NbO2(ClO2) (P21/m), window: 900 1000; r2SCAN+rVV10; frequency of the strongest IR mode between 900 and 1000 cm⁻¹ 933 1/cm; maximum IR mode intensity (900–1000 cm⁻¹) 431 km/mol per formula unit; total IR intensity per unit volume between 900 and 1000 cm⁻¹ 4.97 km/mol per Å³; strength of the most intense infrared absorption line from 900 to 1000 cm⁻¹, normalised to the whole-spectrum total 4 %; frequency of the highest optical mode at q = 0 neglecting LO–TO splitting 933 1/cm
Li2NBr (C2/m, no. 12); r2SCAN; calculated density 2.60 g/cc; formation energy with respect to competing phases 104 meV per atom
holmium magnesium carbide Ho3MgC (Pm-3m, no. 221); PBEsol, Reuss's bound at 300 K; PBEsol Reuss bulk modulus K_R at 300 K 70 GPa
ScBSe3 (C2/m, no. 12), element: B; a learned potential, harmonic, on a structure that the potential relaxed and DFT didn't; wavenumber of the lowest-lying q = 0 optical phonon computed with an ML potential (negative for an unstable mode) 59 1/cm; highest Γ-point phonon frequency without LO-TO splitting (machine-learning potential) 704 1/cm; lowest phonon frequency at cell-doubling wavevectors from a machine-learning potential (negative if imaginary) 18 1/cm; largest imaginary phonon frequency from a machine-learning potential (given as negative, 0 if none) 0 1/cm; phonon ω_max (MLIP) 748 1/cm; mean phonon frequency ⟨ω⟩ (MLIP) 247 1/cm
indium zirconium selenide InZrSe2 (R-3m, no. 166); r2SCAN+rVV10; theoretical energy band gap 0.00 eV
barium tantalum niobium oxide Ba2TaNb4O9 (P4/mmm, no. 123); PBEsol; mean linear thermal expansion coefficient at 300 K (full QHA, PBEsol) 6.7 ppm/K; fraction of the positive thermal expansion canceled by negative-Grüneisen modes at 300 K (PBEsol) 1 %; thermal pressure coefficient (∂P/∂T)_V over 300–1000 K (PBEsol) 4.29 MPa/K
strontium copper oxide SrCuO2 (Cmcm, no. 63); r2SCAN, from the optical spectrum; Drude plasma frequency 3.15 eV
sodium titanium molybdenum oxide Na2TiMoO6 (R3, no. 146); r2SCAN; V/N 11.3 A^3/atom
rubidium copper bromide RbCu3Br4 (I222, no. 23); DD-r2SCANH with spin-orbit coupling; theoretical energy band gap 4.23 eV
intermetallic Y2Al (Pnma, no. 62); r2SCAN; V/N 26.7 A^3/atom
alpha-beryllium hydride, temperature: 300; r2SCAN; LTC in the direction of easiest heat flow at 300 K from the phonon Boltzmann equation at the r2SCAN level 18.69 W m⁻¹ K⁻¹; isotope-pure κ_ph at T = 300 K, averaged over directions (BTE, r2SCAN) 15.95 W m⁻¹ K⁻¹; relative weight of four-phonon processes in the scattering of heat-conducting phonons at 300 K (r2SCAN Boltzmann transport) 33 %; κ-weighted median phonon MFP (r2SCAN, BTE, 300 K) 34.6 nm; lattice thermal conductivity along the a axis at 300 K from the Boltzmann transport equation with r2SCAN 16.84 W m⁻¹ K⁻¹; κ_lat,b (300 K, BTE, r2SCAN) 12.29 W m⁻¹ K⁻¹
ZnMoO4 (P-1); r2SCAN; calculated density 4.34 g/cc; formation energy with respect to competing phases -24 meV per atom; E_coh per atom 5.06 eV per atom [measured: density 4.34 g/cm³]
α-sodium hydroxide; r2SCAN+rVV10; lowest optical phonon frequency -325 1/cm; highest zone-centre vibrational frequency including the LO shift 3793 1/cm
strontium platinum aluminum silicide SrPt3AlSi (P-6m2, no. 187); PBE; V/N 18.2 A^3/atom
KI3Cl2 (P2/c, no. 13); r2SCAN+rVV10 (remark: without LO-TO splitting); highest phonon wavenumber at q = 0 (without LO–TO splitting) 253 1/cm
titanium indium boride Ti3InB4 (P-6m2, no. 187); r2SCAN; V/N 11.2 A^3/atom
strontium tin arsenide SrSn2As2 (R-3m, no. 166); r2SCAN+rVV10; calculated density 5.73 g/cc; formation energy with respect to competing phases -36 meV per atom; E_coh per atom 3.65 eV per atom; D(E_F) 0.02 per eV per atom
RbNaGe2I6 (P1); at 0 K, r2SCAN; largest clamped electro-optic coefficient 37.05 pm/V; maximum clamped electro-optic figure of merit n³r/ε (ε along the field) 34.00 pm/V; largest n³r at constant strain 396.5 pm/V
FeSeS (Pmn21, no. 31); r2SCAN; static ε_r 21.3
Li3Al2Nb3O12 (R-3); HSE06; theoretical minimum direct band gap 4.39 eV
(HF)3(NF3) (R3); r2SCAN+rVV10; calculated density 1.95 g/cc; formation energy with respect to competing phases 54 meV per atom; E_coh per atom 2.89 eV per atom
technetium trioxide (Pm-3m, no. 221), at: M; PBEsol, harmonic; ω_min(M) (PBEsol, < 0 if imaginary) -26 1/cm
hafnium zirconium palladium nitride HfZrPdN (Cmcm, no. 63); r2SCAN; net magnetization 0.00 μB per atom
BiSI (P3m1); r2SCAN+rVV10; calculated density 6.23 g/cc; formation energy with respect to competing phases 44 meV per atom; E_coh per atom 2.82 eV per atom [measured: BiSI (paraelectric phase I, Pnma): density 6.6 g/cm³]
boron oxide (P32, no. 145); r2SCAN; calculated density 3.18 g/cc; formation energy with respect to competing phases 51 meV per atom; E_coh per atom 6.67 eV per atom [measured: B2O3 (amorphous): density 1850 kg/m³; B2O3 (phase not stated): cohesive energy 3145.7 kJ/mol (298 K, standard enthalpy of atomisation)]
terbium scandium tungsten carbide TbScW2C3 (Cm, no. 8); r2SCAN (remark: 4f levels left out); theoretical energy band gap 0.00 eV
C2Se2Cl4 (C2/m); r2SCAN+D4; Cl EFG V_zz 38.83 10²¹ V/m²; asymmetry parameter of the electric field gradient at the chlorine site 0.02; ³⁵Cl nuclear quadrupole resonance frequency 38.36 MHz; C_Q(³⁵Cl) 76.71 MHz
Ba2ScSbO6 (Fm-3m, no. 225); HSE06; net magnetization 0.00 μB per atom
intermetallic Li2ScAl (I4/mmm, no. 139); r2SCAN; maximum local moment m_max 0.20 μ_B; magnetic polarization J 0.07 T; magnitude of the spin polarization at the Fermi level 21 %; energy of the lowest non-ferromagnetic order relative to the ferromagnetic state 6 meV per magnetic atom
La2Th (R-3m); r2SCAN; net magnetization 0.00 μB per atom
intermetallic LaAu2 (I4/mmm, no. 139); r2SCAN; net magnetization 0.00 μB per atom
KSbCl6 (R-3m); LDA; inverse absorption coefficient α⁻¹ at 30.4 nm from time-dependent density functional theory 110.5 nm; inverse absorption coefficient α⁻¹ at 58.4 nm from time-dependent density functional theory 11.2 nm; 30.4 nm reflectivity calculated with time-dependent DFT 0.34 %; 58.4 nm reflectivity calculated with time-dependent DFT 7.2 %; 1/e absorption depth at 30.4 nm normalised to that at 58.4 nm 9.9